We ran DFT-PBEsol on Hf2MoN3 (space group Immm) and found that its DOS near EF (about ±0.2 eV) is 0.359 states/eV per atom, its VRH shear modulus G is 113.0 GPa, its Hill Young's modulus EH is 301.3 GPa, its Poisson's ratio νH in the Hill approximation is 0.333, its vL (polycrystal) is 5.999 km s⁻¹ and its polycrystalline transverse sound velocity is 3.003 km s⁻¹.
When tetragonal Sc₂PdCu (space group P4/mmm) is calculated with r²SCAN+rVV10, the DOS near EF (about ±0.2 eV) is 0.643 states/eV per atom and the average Fermi velocity is 5.439 10⁵ m/s.
When tetragonal Sc₂RuNi (space group P4/mmm) is calculated with DFT-PBEsol, the DOS near EF (about ±0.2 eV) is 0.413 states/eV per atom.
We ran HISS on hexagonal HfNb₂ (space group P6̄2m) and found that its DOS near EF (about ±0.2 eV) is 1.060 states/eV per atom.
When tetragonal LaAg₂Al₂ (space group I4/mmm) (in the unit cell of LaAg₂Sn₂) is calculated with HISS, the DOS near EF (about ±0.2 eV) is 0.651 states/eV per atom.
We ran DFT (LDA) on VCu (space group Cmmm) and found that its DOS near EF (about ±0.2 eV) is 1.047 states/eV per atom and its average Fermi velocity is 2.810 10⁵ m/s.
We ran DFT-r2SCAN on W2Cr3Mo (space group Amm2) and found that its DOS near EF (about ±0.2 eV) is 0.578 states/eV per atom.
When CuZn3Te4 (space group P-43m) is calculated with r²SCAN+SOC, the DOS near EF (about ±0.2 eV) is 0.487 states/eV per atom.
When tetragonal Au₄GeBi₂S (space group I4̄2m) (in the unit cell of In₄GeBi₂S) is calculated with DFT-HSE06, the DOS near EF (about ±0.2 eV) is 0.583 states/eV per atom.
When tetragonal V₂WIn (space group P4/mmm) (in the unit cell of Ti₂WIn) is calculated with LDA (VWN), the DOS near EF (about ±0.2 eV) is 1.116 states/eV per atom, the average Fermi velocity is 2.156 10⁵ m/s and the max. atomic spin moment ms is 0.000 μ_B.
When hexagonal Ba₂Ga₃Si (space group P6̄m2) is calculated with DFT-r2SCAN, the DOS near EF (about ±0.2 eV) is 0.534 states/eV per atom, the ħω_p (directional average) is 3.198 eV, the in-plane Drude plasma frequency is 3.824 eV, the product of resistivity and electron mean free path, averaged over directions is 23.51 10⁻¹⁶ Ω m² and the basal-plane resistivity scaling figure of merit (ρ0λ) is 16.63 10⁻¹⁶ Ω m².
When orthorhombic TaW₄N₅ (space group Amm2) is calculated with OFR2, the DOS near EF (about ±0.2 eV) is 0.446 states/eV per atom.
We ran DFT-PBEsol on orthorhombic V₂Zn₅Fe (space group C222) (remark: doubtful: two programs disagree under PBEsol) and found that its DOS near EF (about ±0.2 eV) is 0.583 states/eV per atom and its max. atomic spin moment ms is 1.785 μ_B.
When η-AuSn4 (space group Ccce) (+1.6% biaxial strain in the (001) plane) is calculated with DFT-r2SCAN, the DOS near EF (about ±0.2 eV) is 0.437 states/eV per atom, the E(ε) − E(0) is 3.912 meV/atom and the half-trace of the in-plane stress tensor (compression negative) is 1.353 GPa.
When cubic NiIn₄ (space group Pm3̄m) is calculated with HSEsol, the DOS near EF (about ±0.2 eV) is 0.424 states/eV per atom.
When Zr4W (space group I4/m) is calculated with DFT-PBEsol, the DOS near EF (about ±0.2 eV) is 1.227 states/eV per atom, the VRH shear modulus G is 41.65 GPa, the Hill Young's modulus EH is 110.5 GPa, the stiffness matrix element C11 is 154.8 GPa, the stiffness matrix element C12 is 79.73 GPa and the stiffness matrix element C13 is 73.74 GPa.
We ran rVV10 on HfWPtS6 (space group P3m1) and found that its DOS near EF (about ±0.2 eV) is 0.207 states/eV per atom, its VRH shear modulus G is 30.07 GPa, its Hill Young's modulus EH is 74.23 GPa, its stiffness matrix element C11 is 152.9 GPa, its stiffness matrix element C12 is 36.04 GPa and its stiffness matrix element C13 is 18.33 GPa.
We ran AM05 on NbPdAl (space group I4mm) (on the lattice of NbPdGa) and found that its DOS near EF (about ±0.2 eV) is 0.343 states/eV per atom and its average Fermi velocity is 5.129 10⁵ m/s.
We ran DFT (LDA) on orthorhombic HfW₂NbSi₄ (space group Pmm2) and found that its DOS near EF (about ±0.2 eV) is 0.538 states/eV per atom.
When LaAuSb2 (space group P4/nmm) (on the lattice of LaCoSb2) is calculated with DFT-r2SCAN, the DOS near EF (about ±0.2 eV) is 0.330 states/eV per atom.
When Ru2PtNi (space group Cmmm) (+2.4% biaxial strain in the (100) plane, other dimensions held) is calculated with DFT-PBEsol, the DOS near EF (about ±0.2 eV) is 1.601 states/eV per atom, the average Fermi velocity is 3.320 10⁵ m/s, the ħω_p (directional average) is 7.170 eV, the product of resistivity and electron mean free path, averaged over directions is 4.303 10⁻¹⁶ Ω m², the E(ε) − E(0) is 30.10 meV/atom and the half-trace of the in-plane stress tensor (compression negative) is 14.13 GPa.
When tetragonal Hf₃Mo₂Pd (space group P4/mmm) is calculated with BLYP, the DOS near EF (about ±0.2 eV) is 0.954 states/eV per atom.
When orthorhombic Sn₂Pb₃Si₃ (space group Cmm2) (biaxially strained by -1% in the (001) plane) is calculated with PBEsol+D3(BJ), the DOS near EF (about ±0.2 eV) is 0.182 states/eV per atom.
We ran BEEF-vdW on monoclinic Pt₂SiGe₂ (space group Cm) and found that its DOS near EF (about ±0.2 eV) is 0.336 states/eV per atom.